Computed values

[PBEsol] CoSc₂ (I4/mcm): ρ0λ along c = 20.05 10⁻¹⁶ Ω m²
[r2SCAN] AuPd2InSn2 (P-3m1): ρ0λ along c = 10.76 10⁻¹⁶ Ω m²
[PBEsol] MoWGe (I-4m2): ρ0λ along c = 9.163 10⁻¹⁶ Ω m²
[optB88-vdW] hcp Re (P6₃/mmc), at 5 GPa: ρ0λ along c = 4.446 10⁻¹⁶ Ω m²
[optB86b-vdW] CsCl-type AlCo, +2% uniaxial strain along [001], other dimensions held: ρ0λ along c = 13.89 10⁻¹⁶ Ω m², elastic strain energy = 4.103 meV per atom, longitudinal stress in uniaxial tension (+) or compression (−) = 5.391 GPa
[PBEsol] TaTi₂C₃ (P-3m1): ρ0λ along c = 11.17 10⁻¹⁶ Ω m²
[PBEsol] Ni₂LaP₂ (I4/mmm): ρ0λ along c = 12.66 10⁻¹⁶ Ω m²
[PBEsol] RhO₂ (P4₂/mnm), at 3 GPa: ρ0λ along c = 11.89 10⁻¹⁶ Ω m²
[PBEsol] C15 Mo₂Zr, -1.2% biaxial strain in the (001) plane: ρ0λ along c = 10.97 10⁻¹⁶ Ω m², elastic strain energy = 4.062 meV per atom, mean biaxial stress (tension positive) = -3.012 GPa
[optB86b-vdW] B2 AlIr (Pm-3m), -1% biaxial strain in the (001) plane: ρ0λ along c = 12.89 10⁻¹⁶ Ω m², elastic strain energy = 2.611 meV per atom, mean biaxial stress (tension positive) = -2.182 GPa
[PBEsol] Al₃Cu₂ (P-3m1), +2% biaxial strain in the (0001) plane, other dimensions held: ρ0λ along c = 14.17 10⁻¹⁶ Ω m², elastic strain energy = 9.789 meV per atom, mean biaxial stress (tension positive) = 5.025 GPa
[PBEsol] YNi2B2C (I4/mmm): ρ0λ along c = 12.22 10⁻¹⁶ Ω m²
[r2SCAN] AlNaSi (P4/nmm): ρ0λ along c = 716.3 10⁻¹⁶ Ω m²
[r2SCAN] B11 AgTi, +3% biaxial strain in the (001) plane, other dimensions held: ρ0λ along c = 29.39 10⁻¹⁶ Ω m², mean biaxial stress (tension positive) = 6.544 GPa
[r2SCAN] ZrHfC₂ (P4/mmm): ρ0λ along c = 29.41 10⁻¹⁶ Ω m²
[PBEsol] Ti2NbCN2 (I4/mmm), on the lattice of Ti2VCN2: ρ0λ along c = 19.87 10⁻¹⁶ Ω m²